compound, space group, method, remark, result
Sc5Al2, R-3m, DFT (r2SCAN), -, ε_1 at 633 nm 1.2; imaginary part of the dielectric function at 633 nm 22
ScTbS3, Pnma, r2SCAN shifted to the HSE06 gap, 4f levels left out, photon energy at which the direct absorption coefficient reaches 1 μm⁻¹ 3.08 eV; theoretical absorption onset energy minus bandgap 0.32 eV; photon energy at which the direct absorption coefficient reaches 10 μm⁻¹ 3.32 eV; absorption coefficient at 589 nm from direct transitions 0.00 per μm; limiting efficiency of a 0.5-micrometre-thick solar cell based on the direct absorption spectrum 3.7 %
In2NpBr6, P21/c, r2SCAN+rVV10, -, N_V (300 K) 6.6e+19 cm⁻³; valence-band separation E_v1 − E_v2 within the VBM spin channel 0.00 eV; magnitude of the VBM offset between spin channels 0.08 eV
ThCs2Cl8, C2/m, hybrid DFT (HSE06), -, theoretical energy band gap 4.40 eV